{"compound": "K₄ClF₃", "space_group": "Pm-3m, cubic", "method": "DFT (PBEsol)", "E_f [eV/atom]": -2.4}
{"compound": "alpha-zirconium", "space_group": "P6₃/mmc, hexagonal", "system": "+2% biaxial strain in the (0001) plane", "method": "DFT (r2SCAN)", "density of states within about 0.2 eV of the Fermi energy [states/eV per atom]": 0.826, "Fermi velocity averaged over the Fermi surface [10⁵ m/s]": 3.527, "directionally averaged bare plasma frequency [eV]": 4.068, "Drude ħω_p (ab-plane component) [eV]": 4.021, "Drude ħω_p (c-axis component) [eV]": 4.159, "direction-averaged resistivity scaling figure of merit (ρ_0λ) [10⁻¹⁶ Ω m²]": 14.68}
{"compound": "BeCdSSe", "space_group": "P3m1, trigonal", "system": "-1.5% biaxial strain in the (0001) plane", "method": "revPBE", "hole eff. mass (directional harmonic avg.) [mₑ]": 0.379}
{"compound": "LaPb₃", "space_group": "Pm-3m, cubic", "system": "at 8 GPa", "method": "PET-OMAD-S (machine-learned potential)", "polycrystalline longitudinal sound velocity [km/s]": 2.884, "polycrystalline shear wave velocity [km/s]": 1.032, "elastic Debye temperature θ_D [K]": 117.9}
{"compound": "TiSiC₂", "space_group": "P-4m2, tetragonal", "method": "BLYP", "CBM effective mass [mₑ]": 0.53}
{"compound": "IrCu", "space_group": "P4/mmm, tetragonal", "method": "DFT (PBEsol)", "minimum optical phonon frequency ω_min at the Γ point (imaginary modes negative) [cm⁻¹]": 175.4, "basal-plane ρ_e-ph at 300 K [μΩ-cm]": 13.34, "e-ph resistivity at 300 K (I ∥ c) [μΩ-cm]": 17.26, "electron-phonon mass enhancement parameter λ": 0.614, "electronic mean free path at T = 300 K [nm]": 3.596}
{"compound": "TaVN", "space_group": "P4/nmm, tetragonal", "method": "DFT (PBEsol)", "ρ_0λ within the basal plane [10⁻¹⁶ Ω m²]": 8.865, "ρ_0λ along c [10⁻¹⁶ Ω m²]": 24.99, "VRH Poisson's ratio": 0.264, "polycrystalline longitudinal sound velocity [km/s]": 6.625, "polycrystalline shear wave velocity [km/s]": 3.749, "elastic Debye temperature θ_D [K]": 552.3}
{"compound": "NiCuIn", "space_group": "I4mm, tetragonal", "method": "DFT (PBEsol)", "direction-averaged resistivity scaling figure of merit (ρ_0λ) [10⁻¹⁶ Ω m²]": 7.717, "ρ_0λ within the basal plane [10⁻¹⁶ Ω m²]": 7.865, "ρ_0λ along c [10⁻¹⁶ Ω m²]": 7.437, "VRH Poisson's ratio": 0.407}
{"compound": "titanium", "space_group": "P6/mmm, hexagonal", "system": "at 8 GPa", "method": "GFN1-xTB (tight binding)", "remark": "without LO-TO splitting", "highest-frequency Γ mode without LO–TO splitting [cm⁻¹]": 306}
{"compound": "HgAlGaS4", "space_group": "I-4", "method": "DFT (PBEsol)", "E_f [eV/atom]": -0.7}
{"compound": "Zr₂MoC", "space_group": "P6₃/mmc, hexagonal", "method": "DFT (PBEsol)", "E_f [eV/atom]": -0.2}
{"compound": "CaCN2", "space_group": "R-3m", "method": "DFT (PBEsol)", "remark": "doubtful: the k-mesh, or the interpolation on it, may be too coarse", "isotropically averaged linear thermal expansion coefficient (TEC) at 300 K [×10⁻⁶ K⁻¹]": 9.140, "in-plane (⊥ c) coefficient of linear thermal expansion at 300 K [×10⁻⁶ K⁻¹]": 13.48, "linear thermal expansion coefficient parallel to the c axis at 300 K [×10⁻⁶ K⁻¹]": 0.457, "Grüneisen parameter at 300 K": 0.958}